Calculated properties

Formula & Space group & Case & Method & Remark & Result \\
\hline
amorphous oxide with a metal composition of In:Ga:Zn = 2:3:1 & - & In atom (neighbours O at 2.09, 2.10, 2.12, 2.21 and 2.31 Å; nearest metal Ga at 3.13 Å; 2.37 Å from the defect) at an O vacancy (charge +1; the missing O was bonded to 2 In and 2 Ga; nearest metals In at 2.0 Å, In at 2.4 Å, Ga at 2.4 Å, Ga at 2.7 Å and Zn at 3.1 Å) & HSE06 on r2SCAN geometries & a learned potential made the glass; it may ionize in a larger cell; this form is never the stable one in HSE06 & l = 0 component of the spin population in the atom's PAW augmentation sphere 0.015 electrons; atomic p spin population (PAW sphere) 0.010 electrons; d-orbital spin population in the atom's PAW sphere 0.005 electrons \\
gaseous TiCl(OEt) & - & name: chloro(ethoxo)titanium & ωB97X-D3(BJ) & - & Ti Hirshfeld charge 0.49 e; Cl Hirshfeld charge -0.29 e; Hirshfeld group charge q(OEt) -0.20 e; unpaired spin population on titanium from Hirshfeld analysis 1.96; unpaired spin population on chlorine from Hirshfeld analysis 0.02; OEt Hirshfeld spin population 0.02 \\
an interstitial O2 molecule in amorphous In-Ga-Zn oxide (In:Ga:Zn = 1:3:2) & - & charge -1, as a superoxide ion, with O bonded to Ga at 2.20 Å, Ga at 2.21 Å, and O bonded to no metal & r2SCAN & a learned potential made the glass & O–O bond length 1.321 Å; highest defect-mode frequency in the harmonic, fixed-host approximation 1189 cm-1; average Bader charge of those O atoms -0.40 e \\
amorphous Ta$_{2}$O$_{5}$ with 4.7 OH/nm² & - & reaction [C2H3O2]H* + HfCl4 → [C2H3O2]HfCl3* + HCl at a full inhibitor layer of acetic acid (bound by AcOH + OH* → C2H3O2* + H2O; 3.9 per nm²), 1.27 nm² periodic slab, gas held at 10 Pa & transition-state theory on rev-vdW-DF2//r2SCAN+rVV10 & not checked against measurements; an unconfirmed saddle; one patch of a glass that a learned potential made; the slab has a lower form; with estimated vibrations & Arrhenius activation energy of the surface reaction starting from the adsorbed state at 250 °C 1.26 eV; log10 k$_{fwd}$ (k$_{fwd}$ in s⁻¹, adsorbed reactant) at 250 °C 1.0; log10 k$_{r}$ (reverse reaction, k$_{r}$ in s⁻¹) at 250 °C 9.6; log10 of the reaction probability per surface collision at 250 °C -1.2 \\
alpha-quartz GeO2 & P3121 & interstitial H, charge +1, atom: Ge with 4 O at 1.72 to 1.90 Å, 2.4 Å from the defect & PBEsol ΔSCF on r2SCAN geometries & such values missed their lab check & Ge 2p core-level binding energy shift from the defect-free crystal 1.25 eV \\
defect of charge +2 consisting of holes self-trapped as a peroxide in an amorphous oxide of indium, gallium and zinc in the atomic ratio 4:1:1 & - & located within a few Å of an O atom contributing to the VBM, whose bonds were originally 1.92 and 1.92 Å to Zn and 2.04 Å to In & DD-PBE0 & a learned potential made the glass; not checked against measurements, and a related check on crystals missed; a single hole may be bound too weakly; one site in one model; includes a lasting rearrangement of the glass & effective correlation energy U_eff -0.83 eV \\
Pca2_1 Hf$_{0.5}$Zr$_{0.5}$O$_{2}$ (001) slab in vacuum (8 cation layers) & - & adsorbed OH⁻/H⁺ pairs at 1 per 26 Å² (anion on the positive face, cation on the negative), alternately stacked Hf and Zr planes, polar direction parallel to c & r2SCAN+rVV10 & not checked against measurements & interlayer relaxation between cation layers 7 and 8 relative to the bulk (numbered from the positive polar surface) -1.2 % \\
reaction Mo(PhEt)2* + O* → Mo(cyclo[C(CHCH3)CHCHCHCHCH])(PhEt)* + OH* on Mo(111) & - & PhEt: ethylbenzene & optB88-vdW//rev-vdW-DF2 & this method puts whole depositions too far uphill & reaction energy for separately adsorbed reactants and products -3.00 eV \\
adsorbed H$_{2}$O on the NH-terminated TiN(111) surface, with NH groups occupying all of the next N positions & - & molecularly adsorbed at 1.08 per nm² & r2SCAN+rVV10 & not checked against measurements; an idealized termination & energy of adsorption, negative when adsorption is favorable -0.33 eV \\
Si$_{2}$H$_{5}$Cl → Si$_{2}$H$_{5}$ + Cl (gas phase) & - & parent molecule: chlorodisilane & r2SCAN-D4//ωB97X-D3(BJ) & not checked against measurements & dissociation energy at 0 K 4.40 eV \\
Cu$_{2}$O(100) model of the Cu native oxide, with 5.6 bridging OH sites per nm² & - & full inhibitor layer of aniline (bound by aniline + OH* → C6H6N* + H2O), lateral cell area 1.43 nm², 4.2 molecules per square nanometre & r2SCAN+rVV10 & this method missed its lab check on layers' densities and losses & average reaction energy per molecule -0.43 eV; reaction energy for re-adsorption of the most weakly bound molecule -0.53 eV \\
amorphous In-Ga-Zn oxide (In:Ga:Zn = 4:2:3) & - & O atom (neighbours Zn at 1.89 Å (which has 4 O), Zn at 1.96 Å (4 O), In at 2.19 Å (6 O), In at 2.39 Å (6 O); 2.31 Å from the defect) with the most spin in its sphere at interstitial H (charge 0; as H on metal; nearest metals Zn at 1.8 Å, In at 2.0 Å, Zn at 3.1 Å, In at 3.1 Å and Zn at 3.1 Å) & r2SCAN & a learned potential made the glass; the structure isn't a minimum in HSE06; this form is never the stable one in HSE06 & l = 0 component of the spin population in the atom's PAW augmentation sphere 0.005 electrons; atomic p spin population (PAW sphere) 0.204 electrons \\
the reaction SiClCH3* → CH3* + SiCl* on Si-terminated MnP-type RhSi(011) (axes b < a < c) & - & - & r2SCAN+rVV10//rev-vdW-DF2 & not checked against measurements & reaction energy for separately adsorbed reactants and products 0.14 eV \\
low-cristobalite SiO$_{2}$(101) with 4.9 single silanol groups per square nanometre & - & reaction O-H* + InMe3 → O-InMe2* + CH4 (first ligand exchange), lateral cell area of 1.63 nm² & transition-state theory on ωB97M-V//r2SCAN+rVV10 & r2SCAN+rVV10 missed its lab check on barriers & lg(r/s⁻¹) per free surface site, gas → TS, 1 Torr, 100 °C 1.9; lg(r/s⁻¹) per free surface site, gas → TS, 1 Torr, 200 °C 1.4; lg(r/s⁻¹) per free surface site, gas → TS, 1 Torr, 300 °C 1.1; lg(r/s⁻¹) per free surface site, gas → TS, 1 Torr, 400 °C 1.0; lg(k/s⁻¹), adsorbed state → TS, at 100 °C 3.6; lg(k/s⁻¹), adsorbed state → TS, at 200 °C 5.4 \\
the aqueous cleavage of the Si-O bond of Si(CH3)3-OSiH3 (a cluster model of a low-k organosilicate) by HF2⁻ & - & 3 further explicit waters, etchant at 1 mol/L, associative path & DLPNO-CCSD(T)/CBS//B3LYP-D4 plus ωB97M-V/SMD solvation & this method missed its lab check & free energy of activation ΔG$_{act}$ (25 °C, max. rise from reactants or any prior minimum) 87.7 kJ mol⁻¹; log10 of the Eyring rate constant per bond (s⁻¹) at 25 °C and 1 M etchant -2.6 \\
gas-phase ion-pair formation e⁻ + TeH(vinyl) → TeH⁻ + C2H3⁺ + e⁻ & - & - & B2GP-PLYP-D3(BJ)//ωB97X-D3(BJ) & not checked against measurements & thermochemical threshold E$_{th}$(0 K) 9.21 eV \\